DFT results

## (001)-oriented MoSi2-type PdTi<sub>2</sub> surface (I4/mmm, tetragonal)
RPBE results
DFT-RPBE adsorption energy E<sub>ads</sub> of C: 0.212 eV
CH<sub>3</sub> adsorption energy (RPBE): 0.65 eV
RPBE-calculated ΔE<sub>ads</sub>(C) − ΔE<sub>ads</sub>(CH<sub>3</sub>): -0.44 eV

## rhombohedral SnCaO<sub>3</sub> (R-3, rhombohedral), neutral tin vacancy
r2SCAN results
change in net magnetic moment per vacancy: 0.00 Bohr magnetons

## monoclinic Zn<sub>2</sub>CdS<sub>3</sub> (Cc, monoclinic)
the study of doping limits (r2SCAN, against HSE06's band edges) results
n-type pinning energy below the CBM: -0.20 eV
Fermi-level limit for hole doping, measured upward from the top of the valence band: -0.17 eV
larger of the n-type and p-type doping limits: -0.17 eV

## monoclinic Al<sub>2</sub>V<sub>5</sub> (C2/m, monoclinic)
r2SCAN results
V/N: 14 Å^3/atom

## monoclinic Al<sub>4</sub>Na<sub>3</sub>KS<sub>6</sub> (C2/m, monoclinic)
r2SCAN+rVV10 results
E<sub>f</sub>: -1.3 eV per atom

## trigonal RuIn<sub>36</sub>Te<sub>18</sub>Se<sub>17</sub> (P3m1, trigonal)
r2SCAN+rVV10 results
V/N: 32 Å^3/atom

## orthorhombic Pd<sub>7</sub>La<sub>3</sub>Ge<sub>4</sub> (Immm, orthorhombic)
r2SCAN results
net magnetic moment μ: 0.0 Bohr magnetons per atom

## rhombohedral Nb<sub>3</sub>ZrC<sub>4</sub> (R-3m, rhombohedral)
r2SCAN results
shear modulus G: 205 GPa
tensile modulus: 498 GPa

## monoclinic Ga<sub>2</sub>Li<sub>2</sub>TeS<sub>3</sub> (C2, monoclinic)
HSE06 results
calculated minimum direct energy gap: 3.55 eV
calculated SOC-corrected band gap: 3.46 eV

## tetragonal Bi<sub>2</sub>La<sub>4</sub>Te (I-42d, tetragonal)
r2SCAN+rVV10 results
elongation of the equilibrium morphology: 1
flatness of the minimum-surface-energy crystal shape: 1.03
fractional area of the dominant set of symmetry-equivalent faces on the Wulff polyhedron: 16 %
area-weighted mean surface energy from the Wulff construction: 0.95 J/m^2
energy of formation for a particle 5 nanometres in size: -1.026 eV per atom
particle sphericity from the Wulff construction: 0.98

## (001)-oriented tetragonal ZnFeMn<sub>6</sub>N<sub>2</sub> surface (P4/mmm, tetragonal)
r2SCAN results
remark: on the MnZn side of (001), next to Mn
E<sub>a</sub>(H<sub>2</sub>* dissociation, r2SCAN): 0.16 eV
r2SCAN H<sub>2</sub>(g) dissociative chemisorption barrier: 0.09 eV
r2SCAN transition-state energy for H<sub>2</sub> dissociation: 0.09 eV

## hexagonal Nb<sub>3</sub>AsSe<sub>3</sub> (P6<sub>3</sub>/m, hexagonal)
r2SCAN results
elongation of the equilibrium morphology: 1.02
flatness of the minimum-surface-energy crystal shape: 1
area-weighted mean surface energy from the Wulff construction: 0.78 J/m^2
energy of formation for a particle 5 nanometres in size: -0.827 eV per atom
particle sphericity from the Wulff construction: 0.92

## tetragonal BiPd<sub>6</sub>Zr (P4/mmm, tetragonal)
r2SCAN+rVV10 results
shear modulus G: 61 GPa
tensile modulus: 164 GPa

## (010)-oriented orthorhombic Ti<sub>3</sub>ScN<sub>4</sub> surface (Cmmm, orthorhombic)
r2SCAN results
surface energy: 1.4 J/m^2

## (301)-oriented tetragonal GaPt<sub>4</sub>Ni<sub>4</sub> surface (I4/mmm, tetragonal)
RPBE results
DFT-RPBE adsorption energy E<sub>ads</sub> of C: 2.088 eV
CH<sub>3</sub> adsorption energy (RPBE): 0.63 eV
RPBE-calculated ΔE<sub>ads</sub>(C) − ΔE<sub>ads</sub>(CH<sub>3</sub>): 1.46 eV

## tetragonal AlAgGeSe<sub>4</sub> (I-4, tetragonal)
a fit to the RPA's screening (on r2SCAN's bands) results
range-separation parameter: 1.19 Å⁻¹